When a surface Hf atom (bonded to 6 O, and to O of the adsorbate; 1.5 Å below the adsorbate-free surface's top heavy atom; one of 2 alike) beside intact adsorbed acetylacetone (enol) on hydroxylated monoclinic HfO2(-111), with 2.3 terminal OH and 2.3 bridging OH per nm² (coverage 0.76 per nm²) is calculated with HSE06 ΔSCF on r2SCAN+rVV10 geometries (remark: its lab check passed, but had no case like this; its calibration, in a metal, may not carry over; at best metastable, as a reacted form is lower; a bond of the surface opens; less sure for a transition metal in a compound), the core-level Hf 4f7/2 binding energy (from the vacuum level of the adsorbate-free surface, calibrated to one measured line) is 21.35 eV.